Computed values

* one Cs atom on free-standing graphene with a four-atom hole (one C and its three neighbours), where it lands: r2SCAN+rVV10 net atomic charge of Cs from Bader analysis 0.88 e, local magnetic moment on the Cs atom from Hirshfeld partitioning 0.00 μ_B, N↑ − N↓ 0 μ_B, shortest cesium–carbon distance 3.32 Å
* Cs-atom interstitial in amorphous SiCN:H film material with hydrogen concentration of 39 at.%, charge +1, mean over cells: DFT (r2SCAN) (remark: the glass is a bond-switching model) Cs Bader charge, initial configuration of migration 0.88 e, total magnetic moment in the initial state of migration 0 μ_B, nearest-neighbour distance of Cs in the initial state of migration 2.78 Å, deformation energy of the glass, initial site of the hop 0.29 eV